First-principles data

Formula  Space group  Case  Functional  Remark  Result
MgCu₂GeTe₂Se₂  Fmm2  -  DFT-PBEsol  -  shear modulus (Hill average) 20.85 GPa; Young's modulus (Hill average) 55.69 GPa; highest zone-centre vibration of the computed cell 264.6 cm⁻¹; energy of mixing from MgCu2GeSe4 and MgCu2GeTe4 in the I-42m structure 15.80 meV/atom; Poisson's ratio (Hill average) 0.335; longitudinal speed of sound in a polycrystal 3.981 km/s
germanium diselenide (GeSe₂)  R3̄m  fixed HfSe₂ cell  r2SCAN+D3(BJ)  -  lowest optical phonon at the zone centre (negative if imaginary) 94.17 cm⁻¹
FePt₂In  P4/mmm  -  DFT-r2SCAN  not the ground state  formation energy -0.35 eV per atom
Ga5As4Sb  I-4m2  -  DFT-HSE06  -  calculated band gap 0.97 eV